{"compound": "polar o-HfO₂ with 3.12% of the cations replaced by Ca and 1.56% of the O sites left vacant as compensation", "system": "single-domain (111) epitaxial film at +2% in-plane biaxial strain, single Hf₃₁CaO₆₃ SQS, 1 ∥ long axis, 3 ∥ polarization defined relative to the fluorite phase", "method": "DFT (PBEsol)", "remark": "not checked against measurements", "stress-form piezoelectric constant (e33) [C m⁻²]": -1.18, "stress-form piezoelectric constant (e31) [C m⁻²]": -2.05, "stress-form piezoelectric constant (e32) [C m⁻²]": -1.53, "stress-form piezoelectric constant (e15) [C m⁻²]": -0.37, "stress-form piezoelectric constant (e24) [C m⁻²]": 0.63}
{"compound": "clean Co(0001)", "system": "reaction MoO2Cl2 → MoO2Cl* + Cl*, 0.84 nm² slab cell, gas phase at 10 Pa", "method": "transition-state theory on r2SCAN+rVV10", "remark": "this method missed its lab check on sticking probabilities; an upper limit; no saddle was found", "log10 of the net rate per site in s⁻¹ at 150 °C, ignoring competing reactions": 4.3, "log10 of the net rate per site in s⁻¹ at 250 °C, ignoring competing reactions": 4.2, "log10 of the net rate per site in s⁻¹ at 350 °C, ignoring competing reactions": 4.2, "log10 of the net rate per site in s⁻¹ at 450 °C, ignoring competing reactions": 4.1}
{"compound": "loss of one Cl atom from adsorbed SiClF₃ to the surface, forming SiF₃* and Cl*, on Si-terminated Mo₅Si₃(110)", "method": "RPBE//rev-vdW-DF2", "transition-state energy referenced to the vapor-phase reactant [eV]": 0.94}
{"compound": "bare rutile SnO2(110)", "system": "reaction Sn* + H(Me2amd)(g) → Sn(Me2amd)* + H* (on O) (Me2amd = N,N'-dimethylacetamidinate) at a top Sn atom (originally bonded to 5 O), 1.29 nm² cell", "method": "rev-vdW-DF2//r2SCAN+rVV10", "remark": "not checked against measurements; sensitive to the slab's thickness", "reaction energy of the ligand uptake step [eV]": -2.95}
{"compound": "gaseous CH3NC(CH3)NH", "method": "ωB97M-V//ωB97X-D3(BJ)", "remark": "not checked against measurements", "adiabatic ionisation energy to the rearranged cation [eV]": 6.31}
{"compound": "reaction cyclo[C(CH2CH3)(O)CHCHCHCHCH]* → PhEt* + O* on Mo(110)", "system": "PhEt: ethylbenzene", "method": "optB88-vdW//rev-vdW-DF2", "remark": "the same calculation in rev-vdW-DF2 missed its lab check", "activation energy (E_a) relative to the adsorbed reactant state [eV]": 0.11}
{"compound": "C40 MoSi₂", "system": "Se(Si) defect, under the most favourable growth conditions for the dopant, Δμ_Se = -0.94 eV and Δμ_Si = -0.49 eV relative to the elemental phases", "method": "r2SCAN with HSE06 band edges", "remark": "an unsure finite-size correction; not checked against measurements", "energy of formation for net charge +2 with the electron chemical potential at the VBM [eV]": 3.22, "energy of formation for net charge +1 with the electron chemical potential at the VBM [eV]": 3.48, "energy of formation for net charge 0 with the electron chemical potential at the VBM [eV]": 3.78, "energy of formation for net charge -4 with the electron chemical potential at the VBM [eV]": 6.39, "formation energy with the Fermi level at midgap [eV]": 3.74}
{"compound": "antipolar o-HfO₂ (Pbca) with 18.8% Lu cation substitution compensated by 4.69% vacancies on the O sublattice", "system": "zero external stress, random alloy modelled by one Hf₂₆Lu₆O₆₁ SQS", "method": "DFT (r2SCAN)", "remark": "not checked against measurements", "shortest lattice parameter of the pseudocubic cell [Å]": 5.072, "b_pc (a_pc ≤ b_pc ≤ c_pc) [Å]": 5.120, "longest pseudocubic lattice parameter [Å]": 5.204}
{"compound": "Ge dangling bond back-bonded to three Ge atoms near the Al₂O₃/Ge(001) interface", "system": "0.6 Å into the Ge from interface 2, the lower (001) face of Ge against Al2O3, total charge +1, reaction: Ge-H + H on an anion → bare Ge + H2", "method": "DFT (r2SCAN)", "remark": "one path at one site in one model; the reactants have a lower arrangement; a lower spin state wasn't relaxed; not checked against measurements", "E(initial) w.r.t. isolated neutral DB + gas-phase H₂ + hole at E_VBM(Ge) [eV]": -1.37}
{"compound": "H interstitial near the Al₂O₃/4H-SiC(0001) interface", "system": "4.8 Å into the 4H-SiC from interface 2, the C face, (000-1), of 4H-SiC against Al2O3, bonded to 1 C + 1 Si at charge +1, bonded to 3 Si at charge -1", "method": "DFT (r2SCAN)", "remark": "one site in one model; a metastable level in HSE06; the same calculation in HSE06 missed its lab check", "(+1/0) charge transition level above the VBM of 4H-SiC [eV]": 1.91, "(0/-1) charge transition level above the VBM of 4H-SiC [eV]": 0.80}
{"compound": "gas-phase dissociation AlMeI2 → AlI2 + CH3", "method": "PBE0-D3(BJ)//ωB97X-D3(BJ)", "remark": "not checked against measurements", "energy required to break the bond at T = 0 K [eV]": 3.27}
{"compound": "the gas-phase dissociative ionization e⁻ + GaMe2(Me-amd) → GaMe2⁺ + Me-amd + 2 e⁻", "system": "Me-amd: N,N'-dimethylacetamidinato", "method": "r2SCAN-D4//ωB97X-D3(BJ)", "remark": "not checked against measurements", "0 K thermochemical threshold energy [eV]": 9.96}
{"compound": "Si(100)-(2×1) passivated with one F per dimer atom (two per dimer)", "system": "etch step (*Si)SiF3 → *SiF + SiF2(g) (SiF2 leaving; once the site has reacted with 2 F2; Ge in place of one of the site's Si neighbours), periodic surface cell, 1.18 nm² in area", "method": "r2SCAN+rVV10", "remark": "this method missed its lab check on desorption", "ΔE_rxn (to separated products) [eV]": 2.70, "desorption energy of the volatile product [eV]": 0.44}
{"compound": "reaction CoCl* → Co* + Cl* on Si-terminated CoSi2(111) precovered with 2.7 Co per nm²", "system": "slab area 1.12 × 10⁻¹⁴ cm² per cell", "method": "harmonic transition-state theory on RPBE//rev-vdW-DF2", "remark": "the program warned about an electronic state", "log10 k_fwd (s⁻¹) at 200 °C": 12.3, "log10 k_fwd (s⁻¹) at 300 °C": 12.3, "log10 k_fwd (s⁻¹) at 400 °C": 12.4, "log10 of the backward rate constant in site⁻¹ s⁻¹ at 300 °C and unit coverages": 12.6}
{"compound": "O-vacancy defect near the interface of an amorphous Al₂O₃ film on amorphous InGa₃Zn₂O₈", "system": "in the amorphous InGa₃Zn₂O₈, 0.3 Å away from interface 1", "method": "HISS", "remark": "one site in one model; one charge is only metastable; the glass itself may hold the carrier; includes a wider rearrangement of the stack; a lower structure may be missing; the same calculation in HSE06 missed its lab check", "defect level (+2/+1) above E_V of a-InGa₃Zn₂O₈ [eV]": 4.44}
{"compound": "orthorhombic scandium arsenide (Sc₃As₂)", "space_group": "Pnma, orthorhombic", "system": "at the r2SCAN equilibrium geometry, lattice constants ordered b < a < c", "method": "hybrid DFT (HSE06)", "areal ballistic conductance for transport normal to the (001) plane [×10¹⁵ S/m²]": 0.159, "areal ballistic conductance for transport normal to the (100) plane [×10¹⁵ S/m²]": 0.123, "areal ballistic conductance for transport normal to the (010) plane [×10¹⁵ S/m²]": 0.351, "areal ballistic conductance for transport normal to the (110) plane [×10¹⁵ S/m²]": 0.314, "areal ballistic conductance for transport normal to the (101) plane [×10¹⁵ S/m²]": 0.137, "areal ballistic conductance for transport normal to the (011) plane [×10¹⁵ S/m²]": 0.343}